Computed values

[PET-MAD-S 1.6 (machine-learned potential)] BaCdOPo [P63mc], under biaxial strain of +2.25% in the (10-10) plane: strain-induced change in total energy = 5.902 meV/atom, average of the two in-plane principal stresses (tension taken as positive) = 1.403 GPa
[GGA-PBEsol] Al2PSb [R3m], under biaxial strain of -1.2% in the (0001) plane: strain-induced change in total energy = 3.178 meV/atom, average of the two in-plane principal stresses (tension taken as positive) = -1.749 GPa
[GFN1-xTB (tight binding)] rutile ruthenium dioxide, strained +5.4% in shear between [110] and [001]: strain-induced change in total energy = 7.178 meV/atom, shear component of the stress tensor = 4.005 GPa
[r²SCAN] K2Ag2ThS4 [C2/m], -1.6% uniaxial strain along [100]: strain-induced change in total energy = 1.441 meV/atom, uniaxial stress (+ tensile, − compressive) = -1.140 GPa
[GGA-PBEsol] indium monosulfide [Pnnm], under biaxial strain of +1% in the (001) plane: strain-induced change in total energy = 1.311 meV/atom, average of the two in-plane principal stresses (tension taken as positive) = 0.891 GPa
[r2SCAN+D3(BJ)+SOC] Ba3O7Ti2 [Fmm2], [010] axis strained uniaxially by -2.25%: strain-induced change in total energy = 3.918 meV/atom, uniaxial stress (+ tensile, − compressive) = -3.961 GPa
[r²SCAN] GaAlP2 [R3m], +1.5% biaxial strain in the (0001) plane, other dimensions held: strain-induced change in total energy = 6.028 meV/atom, average of the two in-plane principal stresses (tension taken as positive) = 3.185 GPa
[HSE] MnCo2Sn [Fm-3m], -1.5% uniaxial strain along [110] (remark: doubtful): strain-induced change in total energy = 1.963 meV/atom, uniaxial stress (+ tensile, − compressive) = -2.859 GPa
[GGA-PBEsol] Cs2K2Mg4SbAs3 [I4mm], +1.5% biaxial strain in the (001) plane, other dimensions held: strain-induced change in total energy = 2.643 meV/atom, average of the two in-plane principal stresses (tension taken as positive) = 0.910 GPa
[rVV10] 1T-hafnium diselenide, [1-100] axis strained uniaxially by -0.8%: strain-induced change in total energy = 0.544 meV/atom, uniaxial stress (+ tensile, − compressive) = -0.846 GPa
[PET-OMAD-S (machine-learned potential)] AsBrSr2 [R-3m], under biaxial strain of +3.6% in the (0001) plane, other dimensions fixed: strain-induced change in total energy = 18.27 meV/atom, average of the two in-plane principal stresses (tension taken as positive) = 2.427 GPa
[r2SCAN+rVV10] BeHSbSr [P3m1], [0001] axis strained uniaxially by -1.5%: strain-induced change in total energy = 1.110 meV/atom, uniaxial stress (+ tensile, − compressive) = -1.188 GPa
[r²SCAN] Cu2LaMg [Fm-3m], under biaxial strain of +2.4% in the (111) plane (remark: doubtful): strain-induced change in total energy = 2.019 meV/atom
[r2SCAN+SOC] MgLu2GeO6 [R3], +2.4% biaxial strain in the (0001) plane: strain-induced change in total energy = 15.38 meV/atom, average of the two in-plane principal stresses (tension taken as positive) = 9.057 GPa
[PET-MAD-S 1.6+D3(BJ) (machine-learned potential)] ClFILa [R3m], under biaxial strain of -0.75% in the (0001) plane: strain-induced change in total energy = 1.209 meV/atom, average of the two in-plane principal stresses (tension taken as positive) = -0.974 GPa
[r2SCAN+rVV10] CaMg5Se6 [C2/m], under biaxial strain of +1% in the (100) plane, other dimensions fixed: strain-induced change in total energy = 2.049 meV/atom, average of the two in-plane principal stresses (tension taken as positive) = 1.514 GPa
[Tersoff (force field)] GeSi3 [Cc], [100] axis strained uniaxially by +1.5%: strain-induced change in total energy = 1.475 meV/atom, uniaxial stress (+ tensile, − compressive) = 1.674 GPa
[GGA-PBEsol] Pb3S2Se4Sn3 [P-3m1], [1-100] axis strained uniaxially by +1.5%: strain-induced change in total energy = 1.081 meV/atom, uniaxial stress (+ tensile, − compressive) = 0.884 GPa
[PET-OMat-S (machine-learned potential)] MgSe3Zn2 [I-4m2], under biaxial strain of -3% in the (001) plane: strain-induced change in total energy = 9.489 meV/atom, average of the two in-plane principal stresses (tension taken as positive) = -2.102 GPa
[DFT-LDA] Cd2SSe [P-4m2], under biaxial strain of +1.5% in the (110) plane: strain-induced change in total energy = 1.573 meV/atom, average of the two in-plane principal stresses (tension taken as positive) = 0.707 GPa
[r2SCAN+SOC] Ag2F6Pt [R-3], strained +1.5% in shear between [1-100] and [0001]: strain-induced change in total energy = 0.102 meV/atom, shear component of the stress tensor = 0.154 GPa
[Tersoff (force field)] α-cristobalite SiO2 [P41212], +0.5% biaxial strain in the (001) plane: strain-induced change in total energy = 0.234 meV/atom, average of the two in-plane principal stresses (tension taken as positive) = 0.492 GPa
[GFN1-xTB (tight binding)] hexagonal diamond Sn [P63/mmc], -0.5% biaxial strain in the (0001) plane: strain-induced change in total energy = 0.470 meV/atom, average of the two in-plane principal stresses (tension taken as positive) = -0.516 GPa
[rVV10] 2H graphite (carbon), strained +3.6% in shear between [11-20] and [0001]: strain-induced change in total energy = 0.162 meV/atom, shear component of the stress tensor = 0.167 GPa
[r²SCAN] AsB2P [P-4m2], under biaxial strain of -1.5% in the (100) plane: strain-induced change in total energy = 7.450 meV/atom, average of the two in-plane principal stresses (tension taken as positive) = -6.452 GPa
[GGA-PBEsol] 10H-zinc sulfide [P63mc], under biaxial strain of -2.4% in the (0001) plane: strain-induced change in total energy = 11.40 meV/atom, average of the two in-plane principal stresses (tension taken as positive) = -4.062 GPa
[SCAN] SrMgAl4 [P6/mmm], -1% uniaxial strain along [11-20] (remark: doubtful: the k-mesh, or the interpolation on it, may be too coarse): strain-induced change in total energy = -0.189 meV/atom, uniaxial stress (+ tensile, − compressive) = -0.220 GPa
[r²SCAN] Ag6BaMg4Sr [P6/mmm], under biaxial strain of +3% in the (10-10) plane (remark: doubtful): strain-induced change in total energy = 11.87 meV/atom
[PET-MAD-S 1.6 (machine-learned potential)] AsBaHHg [P4/nmm], under biaxial strain of -1% in the (001) plane: strain-induced change in total energy = 0.559 meV/atom, average of the two in-plane principal stresses (tension taken as positive) = -0.398 GPa
[SG4] Al3B3As4Sb2 [P3m1], +0.75% biaxial strain in the (0001) plane: strain-induced change in total energy = 1.088 meV/atom, average of the two in-plane principal stresses (tension taken as positive) = 1.202 GPa
[CHGNet 0.3.0 (machine-learned potential)] Ga4PSb3 [Cm], -1.6% biaxial strain in the (001) plane: strain-induced change in total energy = 1.747 meV/atom, average of the two in-plane principal stresses (tension taken as positive) = -0.659 GPa
[HSE] SnGe [F-43m], +4.5% biaxial strain in the (001) plane: strain-induced change in total energy = 31.94 meV/atom, average of the two in-plane principal stresses (tension taken as positive) = 3.749 GPa